Computed values

At the TASK on r2SCAN geometries level, ZnO (P63mc) with Mo on 1.39% of the Zn sites (5.9×10²⁰ cm⁻³) (periodic array of neutral dopants, at the undoped r2SCAN lattice, site symmetry 3m, no spin-orbit coupling) (remark: not checked against measurements) shows a v$_{doped}$/v$_{undoped}$ (band velocity at the Fermi surface, supercell folding corrected) of 0.96, a spectral weight retained by the unfolded band at E$_F$ of 93 %, a Mo-projected weight of the band at E$_F$ of 2.6 % and a contribution of the replaced host atom to the band at the Fermi surface before doping of 0.6 %. At the HSE06 on r2SCAN+rVV10 geometries level, MoSe$_2$ (2H polytype, P63/mmc) containing 6.7×10²⁰ Ru atoms per cm³ on 4.17% of its Mo lattice sites (bulk layered crystal, periodic array of neutral dopants, at the undoped r2SCAN+rVV10 lattice, site symmetry mm2, no spin-orbit coupling) (remark: not checked against measurements; another form is close in energy, and other methods may prefer it) shows a zone-folding-corrected conduction-band group velocity relative to the undoped band's, at the Fermi level that one electron per dopant would give of 0.97, a conduction-band unfolding weight at the nominal Fermi energy for one electron per impurity of 77 %, a Ru character of the conduction band at the Fermi level corresponding to one electron per dopant of 2.5 % and a projected weight of the undoped conduction band on the atom to be replaced, at the level one electron per dopant would reach of 3.1 %. At the HSE06 on r2SCAN geometries level, Si-doped GaAlAs$_2$ (P-4m2, 1.4×10²¹ cm⁻³, 6.25% of As sites substituted) (ordered alloy, periodic array of neutral dopants, at the undoped r2SCAN lattice, no spin-orbit coupling) (remark: not checked against measurements) shows a v$_{doped}$/v$_{undoped}$ (band velocity at the Fermi surface, supercell folding corrected) of 1.03, a spectral weight retained by the unfolded band at E$_F$ of 75 %, a Si-projected weight of the band at E$_F$ of 11 % and a contribution of the replaced host atom to the band at the Fermi surface before doping of 4.8 %. At the r2SCAN level, anatase TiO2 (I41/amd) with H on 0.781% of the O sites (4.6×10²⁰ cm⁻³) (periodic array of neutral dopants, at the undoped r2SCAN lattice, no spin-orbit coupling) (remark: not checked against measurements) shows a v$_{doped}$/v$_{undoped}$ (band velocity at the Fermi surface, supercell folding corrected) of 0.95, a spectral weight retained by the unfolded band at E$_F$ of 97 %, a H-projected weight of the band at E$_F$ of 0.0 % and a contribution of the replaced host atom to the band at the Fermi surface before doping of 0.0 %. According to r2SCAN, wurtzite CdS (P6₃mc) in which I replaces 6.25% of the S atoms, a dopant density of 1.2×10²¹ cm⁻³ (periodic array of neutral dopants, at the undoped r2SCAN+rVV10 lattice, no spin-orbit coupling) (remark: not checked against measurements) has a v$_{doped}$/v$_{undoped}$ (band velocity at the Fermi surface, supercell folding corrected) of 0.98, a spectral weight retained by the unfolded band at E$_F$ of 89 %, an I-projected weight of the band at E$_F$ of 1.8 % and a contribution of the replaced host atom to the band at the Fermi surface before doping of 3.4 %. According to HSE06 on r2SCAN geometries, As-substituted ZnO (P63mc, Zn-site dopant fraction 2.78%, dopant concentration 1.2×10²¹ cm⁻³) (periodic array of neutral dopants, at the undoped r2SCAN lattice, site symmetry m, no spin-orbit coupling) (remark: not checked against measurements; another form is close in energy, and other methods may prefer it) has a v$_{doped}$/v$_{undoped}$ (band velocity at the Fermi surface, supercell folding corrected) of 0.94, a spectral weight retained by the unfolded band at E$_F$ of 90 %, an As-projected weight of the band at E$_F$ of 2.2 % and a contribution of the replaced host atom to the band at the Fermi surface before doping of 1.3 %. At the LAK on r2SCAN+rVV10 geometries level, WSe$_2$ (2H polytype, P63/mmc) containing 3.2×10²⁰ F atoms per cm³ on 1% of its Se lattice sites (bulk layered crystal, periodic array of neutral dopants, at the undoped r2SCAN+rVV10 lattice, site symmetry m, no spin-orbit coupling) (remark: not checked against measurements; another form is close in energy, and other methods may prefer it) shows a zone-folding-corrected conduction-band group velocity relative to the undoped band's, at the Fermi level that one electron per dopant would give of 0.86, a conduction-band unfolding weight at the nominal Fermi energy for one electron per impurity of 79 %, a F character of the conduction band at the Fermi level corresponding to one electron per dopant of 1.0 % and a projected weight of the undoped conduction band on the atom to be replaced, at the level one electron per dopant would reach of 0.4 %. At the r2SCAN level, wurtzite CdS (P6₃mc) in which Ga replaces 6.25% of the Cd atoms, a dopant density of 1.2×10²¹ cm⁻³ (periodic array of neutral dopants, at the undoped r2SCAN+rVV10 lattice, no spin-orbit coupling) (remark: not checked against measurements; the mass is rough, as the band is strongly mixed) shows a v$_{doped}$/v$_{undoped}$ (band velocity at the Fermi surface, supercell folding corrected) of 1.01. At the r2SCAN level, BAs (F-43m) with Ge replacing 1.56% of the As atoms (5.7×10²⁰ cm⁻³) (periodic array of neutral dopants, at the undoped r2SCAN lattice, no spin-orbit coupling) (remark: not checked against measurements) shows a v$_{doped}$/v$_{undoped}$ (band velocity at the Fermi surface, supercell folding corrected) of 0.98, a spectral weight retained by the unfolded band at E$_F$ of 94 %, a Ge-projected weight of the band at E$_F$ of 3.4 % and a contribution of the replaced host atom to the band at the Fermi surface before doping of 0.9 %. At the LAK on r2SCAN geometries level, AlSb (F-43m) with Te replacing 1.56% of the Sb atoms (2.7×10²⁰ cm⁻³) (periodic array of neutral dopants, at the undoped r2SCAN+rVV10 lattice, no spin-orbit coupling) (remark: not checked against measurements) shows a v$_{doped}$/v$_{undoped}$ (band velocity at the Fermi surface, supercell folding corrected) of 0.98, a spectral weight retained by the unfolded band at E$_F$ of 92 %, a Te-projected weight of the band at E$_F$ of 3.4 % and a contribution of the replaced host atom to the band at the Fermi surface before doping of 0.9 %. At the LAK on r2SCAN geometries level, monoclinic β-Ga$_2$O$_3$ (C2/m) with 8.33% of the Ga atoms replaced by Bi (3.2×10²¹ cm⁻³) (periodic array of neutral dopants, site beside 6 O, at the undoped r2SCAN lattice, no spin-orbit coupling) (remark: not checked against measurements) shows a zone-folding-corrected conduction-band group velocity relative to the undoped band's, at the Fermi level that one electron per dopant would give of 0.86, a conduction-band unfolding weight at the nominal Fermi energy for one electron per impurity of 68 %, a Bi character of the conduction band at the Fermi level corresponding to one electron per dopant of 7.8 % and a projected weight of the undoped conduction band on the atom to be replaced, at the level one electron per dopant would reach of 4.0 %. According to r2SCAN on r2SCAN+rVV10 geometries, WSe$_2$ (2H polytype, P63/mmc) containing 6.7×10²⁰ F atoms per cm³ on 2.08% of its Se lattice sites (bulk layered crystal, periodic array of neutral dopants, at the undoped r2SCAN+rVV10 lattice, site symmetry m, no spin-orbit coupling) (remark: not checked against measurements; another form is close in energy, and other methods may prefer it) has a zone-folding-corrected conduction-band group velocity relative to the undoped band's, at the Fermi level that one electron per dopant would give of 0.89, a conduction-band unfolding weight at the nominal Fermi energy for one electron per impurity of 82 %, a F character of the conduction band at the Fermi level corresponding to one electron per dopant of 1.0 % and a projected weight of the undoped conduction band on the atom to be replaced, at the level one electron per dopant would reach of 0.5 %.